DFT results

- fluorine on the Si(111) surface strained by +0.6%: DFT-PBEsol energy of grafting -0.798 eV per site